Calculated properties

HSE predicts that tin replacing niobium in Nb$_{3}$Te$_{4}$ in #176 (substituted fraction x = 1/12) has a density of states within about 0.4 eV of the Fermi level of 0.301 states/eV per atom.